Ti4V2C3N3 (P4mm), neutral V vacancy (next to 5 C and 1 N), 48-atom cell by LDA → near-Fermi-level density of states (DOS, window half-width ≈ 0.4 eV) 0.397 states/eV per atom
Pt2Ti2Se7Te (Pm), Mo dopant on a Pt site (Mo_Pt) (next to 5 Se and 1 Te), 1 out of 4 by rVV10 → near-Fermi-level density of states (DOS, window half-width ≈ 0.4 eV) 0.536 states/eV per atom
MgNiSi (Pnma), Co substituting for Ni, 1 in 8 by HSE → near-Fermi-level density of states (DOS, window half-width ≈ 0.4 eV) 0.266 states/eV per atom
Zn4Ca3 (C2/m) by r²SCAN → near-Fermi-level density of states (DOS, window half-width ≈ 0.4 eV) 0.642 states/eV per atom
InBi (P4/nmm) by LDA → near-Fermi-level density of states (DOS, window half-width ≈ 0.4 eV) 0.361 states/eV per atom
B1 chromium nitride, Ga dopant on a Cr site (Ga_Cr), 1 out of 16 by r²SCAN (remark: not the ground state) → near-Fermi-level density of states (DOS, window half-width ≈ 0.4 eV) 0.387 states/eV per atom, spin polarization near E_F 84.30 %, maximum local spin moment 2.881 μ_B
HfSc3C2S2 (P3m1), Se dopant on a S site (Se_S) (next to 3 Hf and 3 Sc), 1 out of 8 by HSE → near-Fermi-level density of states (DOS, window half-width ≈ 0.4 eV) 0.219 states/eV per atom
Y2Ge (P31m), neutral vacancy on the Y sublattice (V_Y) (12-fold site), supercell of 27 atoms by r2SCAN+SOC → near-Fermi-level density of states (DOS, window half-width ≈ 0.4 eV) 1.005 states/eV per atom